Calculated properties

RPBE//r2SCAN+rVV10 gives phenylphosphonic acid adsorbed on bare Mo(110) slab (1.12 nm² cell) (remark: not checked against measurements) a molecular adsorption energy (negative if bound) of -1.43 eV. DFT (r2SCAN) predicts that an O atom (bonded to 1 In and 2 Ga; 3.86 Å from the defect) at an O vacancy holding two H (charge +2; as one H on metal and a hydroxyl; the missing O was bonded to 3 In and 1 Zn; nearest metals In at 1.8 Å, Zn at 2.0 Å, In at 2.4 Å, In at 2.6 Å and Ga at 3.5 Å) in glassy InGaZnO4 (remark: not checked against measurements; a learned potential made the glass; includes a lasting rearrangement of the glass; without the cell's charged background, about 0.2 eV higher per unit of positive charge; with the core hole its sign may differ) has an initial-state O 1s binding-energy shift (relative to its element's mean in the defect-free film) of -0.02 eV and an initial-state O 1s binding-energy shift (relative to the same atom without the defect) of 0.11 eV. rev-vdW-DF2//r2SCAN+rVV10 gives the reaction Mg(C5H5)2(g) + H* → MgC5H5* + C5H6(g) (exchange with a surface group; the molecule's C atom bonds to the surface group's H atom, and the rest of the molecule stays on the surface) at a surface N atom on H-covered GaN(000-1) surface (H on three top atoms in four, 1.05 nm² cell) (remark: not checked against measurements; a lower path may exist; includes a rearrangement after desorption) an overall barrier (largest rise from any state to a later one, desorption included) of 1.32 eV. r2SCAN+rVV10 predicts that the band of the bend of SiH bonded to three Si (mixed with the rock of BH2 bonded to Si; 7 modes per cell) at the reacting site after the step BH3(g) → BH2* + H* (at two bonded surface atoms (bare Si and bare Si)) on (110)-oriented silicon with hydrogen surface termination outside the reaction site (1.3 nm² cell) (remark: not checked against measurements; this method's intensities are noisy on Si and Ge, and weak ones by twofold or more; the product may have lower forms) has an infrared intensity (per cell, field normal to the surface) of 3.3 km/mol.